Simulation summary

Na2InSn2Cl7 in Imm2 by r2SCAN+rVV10 -> electron effective mass 0.45 m_0
Na4La3CeSe8 (sodium lanthanum cerium selenide) in R-3m, #166 by r2SCAN+rVV10 -> electron effective mass 4.80 m_0
C18H14ClNO3 in P21 by r2SCAN+rVV10 -> electron effective mass 31.00 m_0
W3MoSe2S6 in P-6m2 by r2SCAN+rVV10 -> electron effective mass 0.67 m_0
ordered In0.875Al0.125P in F-43m, #216 by r2SCAN+rVV10 -> electron effective mass 0.11 m_0
K3Tl3PtO8 (potassium thallium platinum oxide) in R-3m, #166 by DFT (r2SCAN) -> electron effective mass 0.58 m_0
K3Co(NO2)6 in Fm-3, #202 by r2SCAN+U -> electron effective mass 5.30 m_0
manganese hexafluorozirconate in R-3, #148 by r2SCAN+U -> electron effective mass 26.00 m_0
SrCrNpO6 (strontium chromium neptunium oxide) in P-31c, #163 by DFT (r2SCAN) -> electron effective mass 6.80 m_0
Na2TiSnCl8 (sodium titanium tin chloride) in P2/m, #10 by r2SCAN+rVV10 -> electron effective mass 0.88 m_0
RbSr3Br7 (rubidium strontium bromide) in C2/m, #12 by r2SCAN+rVV10 -> electron effective mass 0.37 m_0
RbTlSiTe2S in C2/m, #12 by r2SCAN+rVV10 -> electron effective mass 0.76 m_0
apatite-type Sr5(AsO4)3F by DFT (r2SCAN) -> electron effective mass 0.47 m_0
C10H14DyN3O10 in P-1, #2 by r2SCAN+rVV10 -> electron effective mass 24.00 m_0
CsSmTe2 (cesium samarium telluride) in R-3m, #166 by r2SCAN+rVV10 -> electron effective mass 0.46 m_0
SrZnSbF in P4/nmm, #129 by DFT (r2SCAN) -> electron effective mass 0.19 m_0
Ag2Mo3Te3O16 in C2, #5 by DFT (r2SCAN) -> electron effective mass 2.40 m_0
chalcopyrite lithium aluminum telluride by r2SCAN+rVV10 -> electron effective mass 0.40 m_0
C5H10N2O5 in C2/c, #15 by r2SCAN+rVV10 -> electron effective mass 5.00 m_0
Ag2CrV2S6 (silver chromium vanadium sulfide) in C2/m, #12 by DFT (r2SCAN) -> electron effective mass 2.60 m_0
Li2CaZnF6 (lithium calcium zinc fluoride) in R3, #146 by DFT (r2SCAN) -> electron effective mass 0.64 m_0
Eu(NO3)3 in P21/c, #14 by r2SCAN+rVV10 -> electron effective mass 15.00 m_0
KSrCrCl6 (potassium strontium chromium chloride) in P-31c, #163 by r2SCAN+U+rVV10 -> electron effective mass 34.00 m_0
CuFe3(PO4)4 in Pm, #6 by r2SCAN+U -> electron effective mass 1.40 m_0
SrIn2N2 (strontium indium nitride) in P63/mmc, #194 by DFT (r2SCAN) -> electron effective mass 0.12 m_0
PtSnTe in Pca21 by HSE06 + SOC -> electron effective mass 0.42 m_0
AgCoS2 (silver cobalt sulfide) in R3m, #160 by DFT (r2SCAN) -> electron effective mass 0.43 m_0
C22H30N4O12Zn3 in P-1, #2 by r2SCAN+rVV10 -> electron effective mass 48.00 m_0
AgSn(SO4)2 in R-3, #148 by DFT (r2SCAN) -> electron effective mass 1.40 m_0
Hf2ON2 in C2/m, #12 by DFT (r2SCAN) -> electron effective mass 1.80 m_0
Rb3SrCa2Cl9 (rubidium strontium calcium chloride) in P-3m1, #164 by r2SCAN+rVV10 -> electron effective mass 0.45 m_0
RbSn2VBr8 (rubidium tin vanadium bromide) in P-1, #2 by r2SCAN+U+rVV10 -> electron effective mass 9.10 m_0